Calculated properties

Crystal; Functional; Remark; κAF(300 K) [W m-1 K-1]; Thermal diffusivity (300 K) [mm²/s]
a-In2O3–SiO2–Ga2O3–SnO2 (29.9 mol% In2O3, 35 mol% SiO2, 16.1 mol% Ga2O3, 19 mol% SnO2); r2SCAN+rVV10; "a learned potential made the glass; this method failed its lab check; its conductivities tend to be low"; 0.662; 0.287
amorphous As10Ge9In8Te73; r2SCAN+rVV10; "a learned potential made the glass; this method failed its lab check; its conductivities tend to be low"; 0.129; 0.112
a-HfO2–Ta2O5–BaO (67.5 mol% HfO2, 20.5 mol% Ta2O5, 12 mol% BaO); r2SCAN+rVV10; "a learned potential made the glass; this method failed its lab check; its conductivities tend to be low"; 0.728; 0.308
a-In2O3–SiO2–GeO2 (56.2 mol% In2O3, 34.4 mol% SiO2, 9.4 mol% GeO2); r2SCAN+rVV10; "a learned potential made the glass; this method failed its lab check; its conductivities tend to be low"; 0.666; 0.286